Calculated properties

[r2SCAN] LaPtSb [F4̄3m, cubic]: formation enthalpy = -1.30 eV/atom
[our DFT code (r2SCAN)] Sn in Si(001) (strain −1%, Δμ_As = −0.1 eV): clearing chemical potential = -0.987 eV, mean value of the surface stress = 1.87 N/m, margin to a phase boundary = 0.89 eV, energy change upon segregation ΔE_seg = -0.492 eV
[r2SCAN] La₂LuMg [Fm3̄m, cubic], (210) slab: surface energy = 0.95 J/m^2
[PBEsol] NbC/AlN/GaN stack at −2% strain with a 10-ML-thick barrier and In in monolayer 3 of the channel (remark: planes in order from the GaN): sheet electron density = 14.9 10¹²/cm², avg. barrier height = 2.11 eV, smallest out-of-plane buckling of a nitride atomic layer = 0.60 Å, 2D electron gas depth = 5.76 Å, subband splitting energy = 1.13 eV
[our DFT code (LDA)] TiC/AlN (12 ML)/GaN at a strain of −1% with In in channel plane 3 (remark: planes in order from the GaN): sheet electron density = 18.1 10¹²/cm², avg. barrier height = 2.35 eV, smallest out-of-plane buckling of a nitride atomic layer = 0.56 Å, 2D electron gas depth = 5.54 Å, subband splitting energy = 1.06 eV
[r2SCAN] Ge₄Mg₂O₁₈TeZn₅ [P3, trigonal]: magnetic moment = 0.00 Bohr magnetons per atom
[r2SCAN] I₂InNa [R3̄m, rhombohedral]: volume per atom = 38.3 Å^3/atom
[RPBE] TbNi4In [F-43m], (100) surface: DFT (RPBE) adsorption energy for O* = -0.54 eV
[r2SCAN] BaO₂Sr [P4/nmm, tetragonal]: volume per atom = 19.3 Å^3/atom
[r2SCAN] Ge₂PtRh [Pmn2₁, orthorhombic]: calculated band gap = 0.00 eV
[r2SCAN] Cs2MgH4 [I4/mmm]: density = 3.57 g/cc, decomposition energy ΔE_d (compound minus competing phases) = 6 meV per atom, crystal binding energy relative to isolated atoms = 2.10 eV/atom
[HSE06+D3] Al₂AsSb [Pmc2₁, orthorhombic]: volume per atom = 25.0 Å^3/atom
[HSE06] BaScInSe4 [Pnma]: calculated lowest direct bandgap = 2.14 eV
[r2SCAN] F₆MgPb [R3̄, rhombohedral]: magnetic moment = 0.00 Bohr magnetons per atom
[evGW0 from r2SCAN] Sr2AlSbO6 [Fm-3m]: minimum vertical QP gap in eigenvalue-only self-consistent GW with fixed W (evGW0) = 5.50 eV
[r2SCAN] CuGe₄Zr₂ [Cmcm, orthorhombic]: formation enthalpy = -0.56 eV/atom
[r2SCAN] LaMgNi₄ [F4̄3m, cubic]: magnetic moment = 0.12 Bohr magnetons per atom
[r2SCAN] kieserite-type MgSeO₄·H₂O [C2/c, monoclinic]: clamped-ion permittivity ε_∞ computed with the r2SCAN functional = 2.59
[r2SCAN] Mg₂NdNi [Cmcm, orthorhombic]: formation enthalpy = -0.20 eV/atom
[HSE06] rutile VO2 [P42/mnm]: calculated band gap = 0.13 eV [experiment: VO2 (phase not stated): band gap 0.6 eV (insulating phase)]
[r2SCAN] AlGeTc [Fdd2, orthorhombic]: volume per atom = 14.1 Å^3/atom
[DD-r2SCANH with spin-orbit coupling] double perovskite La₂LiNbO₆: smallest vertical gap relative to the band gap E_g, both from DD-r2SCANH = 0.07 eV
[PBE] CsNi₂Se₂ [I4/mmm, tetragonal]: magnetic moment = 0.00 Bohr magnetons per atom
[rev-vdW-DF2] Cu2HfCl6 [P-3], (01-11) surface: surface energy = 0.16 J/m^2
[r2SCAN] CuScSn [P6₃mc, hexagonal]: volume per atom = 19.1 Å^3/atom
[r2SCAN+rVV10] Ga2ZrTiSe2 [P4mm]: formation enthalpy = -0.97 eV/atom
[r2SCAN] BeLi₂O₄Si [Pc, monoclinic]: density = 2.72 g/cc, crystal binding energy relative to isolated atoms = 5.70 eV/atom [experiment: density 2.688 g/cm³ (liberite)]
[r2SCAN] BaNiGe [Pnma], (103) surface, no spin: surface energy = 0.74 J/m^2
[r2SCAN] CsNb₂Se₄ [Pmm2, orthorhombic]: formation enthalpy = -1.23 eV/atom
[VASP (PBEsol with hybrid band edges)] 40% GaP-alloyed GaAs:Be (N_Be = 10^18.5 cm⁻³, T_growth = 1000 °C, anion share = 0.25): log10 of the hole concentration in cm⁻³ = 18.50, log10 of the compensating charge density in e/cm³ = 14.44, supersaturation in energy terms = -0.683 eV
[r2SCAN+rVV10] AsCdS₃Tl [Cmce, orthorhombic]: volume per atom = 24.9 Å^3/atom
[r2SCAN] Ag₂Au₂Np [C2/m, monoclinic]: volume per atom = 20.5 Å^3/atom